According to BLYP, hexagonal BaAgSi in P6₃/mmc (remark: without LO-TO splitting) has an ω_max(Γ) of 222 1/cm.
According to evGW0@r²SCAN, rhombohedral CsPbBr₃ in R3̄c ((0001)-plane biaxial strain: -3%) has a theoretical energy gap of 3.12 eV.
According to PBEsol, YAgSe2 in C2/m has a CBM effective mass of 0.94 mₑ.
According to PBEsol, monoclinic ordered Cu₂ZnSi₀.₅Ge₀.₅S₄ in Pm has a bulk modulus B of 88 GPa.
According to mTASK, cubic CuBC₄N₄ in P4̄3m ((001)-plane biaxial strain: -2.4%) has a theoretical direct band gap of 3.970 eV.
According to HSEsol, tetragonal SrCuGe₂Si in I4mm has a theoretical energy gap of 0.00 eV.
According to optPBE-vdW, MgTiIrZn in F-43m has an average volume per atom of 15.5 Å3/atom.
According to r²SCAN+SOC, monoclinic ordered Zr₀.₅Ti₀.₅Ge in P2/m has an enthalpy of formation of -0.56 eV/atom.
At the r²SCAN+SOC level, orthorhombic TiGeSi in Cmmm (cell parameters taken from WGeSi) shows a density of states within about 0.2 eV of the Fermi energy of 0.753 states/eV per atom.
At the r2SCAN level, orthorhombic NiP₂ in Pnnm shows a θD^el of 621.6 K.
At the optPBE-vdW level, trigonal SrMg₂H₆ in P3̄1m ((112̄0)-plane biaxial strain: -2.25%) (remark: without LO-TO splitting) shows an ω_max(Γ) of 1368 1/cm.
According to TM, orthorhombic Pt₄AgTiCu₄ in Pmmm has a density of states within about 0.2 eV of the Fermi energy of 0.507 states/eV per atom.
According to PBEsol, tetragonal Ni₆Zn₂N in P4/mmm (remark: without LO-TO splitting) has an ω_max(Γ) of 656 1/cm.
At the PBEsol level, In2AlGaSe4 in P1 shows an a of 6.165 Å, a cell parameter along the b axis of 6.279 Å, a lattice parameter c of 6.842 Å, a ρ_calc of 5.172 g/cc, a mean nearest-neighbour distance of 2.566 Å and a shortest bond length from Ga to its first coordination sphere of 2.423 Å.
According to GFN1-xTB (tight binding), Nb11Os in Immm (at 12 GPa) (remark: without LO-TO splitting) has an ω_max(Γ) of 258 1/cm.
At the optB88-vdW level, tetragonal TiNbAs in P4/nmm shows a theoretical energy gap of 0.00 eV.
At the PET-OMat-S (machine-learned potential) level, Ca2AgCd in P4/mmm (remark: without LO-TO splitting) shows an ω_max(Γ) of 181 1/cm.
According to r2SCAN, tetragonal Ti₄WRu in P4/mmm has an enthalpy of formation of -0.23 eV/atom.
At the r²SCAN+D3(BJ)-ATM level, tetragonal ordered Sr₀.₇₅Ca₀.₂₅Br₂ in I4/mmm shows an enthalpy of formation of -2.56 eV/atom.
At the AM05 level, Mg3Zn2S3Se2 in R3m (at 3 GPa) shows an average volume per atom of 21.7 Å3/atom.
According to r2SCAN, tetragonal Ag₃Pt₄Zn in I4/mmm (cell parameters taken from Mg₃Pt₄Zn) has a mean nearest-neighbour distance of 2.693 Å and an average distance from the Ag site to its 12 nearest neighbors of 2.799 Å.
At the HISS level, TaZnAl2 in I-4m2 (remark: without LO-TO splitting) shows an ω_max(Γ) of 381 1/cm.
At the PET-OMat-S (machine-learned potential) level, Ti3Zn2Ga in P-3m1 shows an enthalpy of formation of -0.28 eV/atom.
According to PBEsol, cubic Ag₄Cu₄Bi₃Sb in P4̄3m has an average volume per atom of 20.0 Å3/atom.
At the r2SCAN level, triclinic YLu₃S₈ in P1 shows a static k value of 11.3.
According to r2SCAN, Lu2AsBi in R-3m (+1.2% biaxial strain in the (0001) plane) has an average volume per atom of 26.5 Å3/atom.
At the PBEsol level, trigonal CsHf₂N₃ in P3̄m1 shows a theoretical energy gap of 0.99 eV.
At the r2SCAN level, HfMo in Fd-3m shows a density of states within about 0.2 eV of the Fermi energy of 1.135 states/eV per atom and a ⟨vF⟩ of 5.273 10⁵ m/s.
According to r2SCAN, tetragonal TaRhPtZn in I4̄m2 (remark: without LO-TO splitting) has an ω_max(Γ) of 202 1/cm.
At the PBEsol level, TiNb3C2P2 in P3m1 shows a frequency of the lowest Γ-point optical mode (negative values denote imaginary frequencies) of 134.5 1/cm, a phonon contribution to the basal-plane electrical resistivity at 300 K of 15.78 uOhm cm, a phonon-limited electrical resistivity ρc at 300 K of 14.01 uOhm cm, a dimensionless electron–phonon coupling λel-ph of 0.264 and a 300 K electron mean free path of 11.34 nm.
At the PBEsol level, rhombohedral La₂PTe in R3̄m shows a density of states within about 0.2 eV of the Fermi energy of 0.435 states/eV per atom, a ⟨vF⟩ of 5.199 10⁵ m/s, a Voigt–Reuss–Hill shear modulus of 37.66 GPa, a Young's modulus (Voigt–Reuss–Hill average) of 95.66 GPa, a C11 of 116.7 GPa and a C12 of 35.43 GPa.
According to r2SCAN, tetragonal Hg₃S₂Se in P4̄m2 has an enthalpy of formation of -0.23 eV/atom.